Simulation summary

According to r2SCAN meta-GGA, NaPO3 (P2_1/c, #14) has a shear modulus of 17 GPa and a Young modulus of 43 GPa. According to r2SCAN+U+rVV10, Cu2SiC2O2F6 (P-3, #147) has a shear modulus of 3 GPa and a Young modulus of 9 GPa. At the r2SCAN+rVV10 level, Be3TeSe2 (Cc) shows a shear modulus of 51 GPa and a Young modulus of 125 GPa. At the r2SCAN meta-GGA level, B2P2O7F2 (P1) shows a shear modulus of 33 GPa and a Young modulus of 74 GPa. According to r2SCAN meta-GGA, the gallium aluminum nitride GaAl3N4 (Pmn2_1, #31) has a shear modulus of 128 GPa and a Young modulus of 317 GPa. At the r2SCAN+rVV10 level, the vanadium chromium boride VCrB8 (P2/m, #10) shows a shear modulus of 265 GPa and a Young modulus of 593 GPa. According to DFT (PBEsol), intermetallic Nb2Zn3Al3 (Pmmm, #47) has a shear modulus of 90 GPa and a Young modulus of 221 GPa. At the r2SCAN meta-GGA level, Hf8C2O (C2/m, #12) shows a shear modulus of 86 GPa and a Young modulus of 217 GPa. According to r2SCAN+rVV10, LiGaGe2Si5As2 (P1, #1) has a shear modulus of 33 GPa and a Young modulus of 85 GPa. According to r2SCAN+rVV10, the zinc iridium selenide ZnIr2Se4 (Fd-3m, #227) has a shear modulus of 44 GPa and a Young modulus of 116 GPa. At the r2SCAN+rVV10 level, CdZn(CN2)2 (I212121) shows a shear modulus of 15 GPa and a Young modulus of 41 GPa. At the r2SCAN meta-GGA level, the cadmium gold tin sulfide CdAu2SnS4 (C2/m, #12) shows a shear modulus of 14 GPa and a Young modulus of 39 GPa. According to r2SCAN meta-GGA, Li2Al2Sb2O9 (P-3c1) (no spin) has a shear modulus of 103 GPa and a Young modulus of 260 GPa. At the r2SCAN meta-GGA level, Mn2Al (I4/mmm) shows a shear modulus of 76 GPa and a Young modulus of 176 GPa. At the r2SCAN meta-GGA level, the lanthanum bismuth hafnium oxide LaBiHf2O7 (P3_121, #152) shows a shear modulus of 76 GPa and a Young modulus of 188 GPa. According to DFT (PBEsol), the titanium tantalum nitride Ti3TaN4 (Pm-3m, #221) has a shear modulus of 196 GPa and a Young modulus of 488 GPa.